First-principles data

[r²SCAN] ReSTe (I-4m2, no. 119), neutral tellurium vacancy, 24-atom cell, chemical potentials of the pure elements (remark: doubtful: it includes the strain energy of another functional's geometry): formation energy E_f = 2.45 eV
[PBE] NbSi2C3 (P3m1, no. 156), neutral antisite carbon on the silicon sublattice (site 1 of 2), 24-atom cell, chemical potentials of the pure elements (remark: doubtful: it includes the strain energy of another functional's geometry): formation energy E_f = 3.47 eV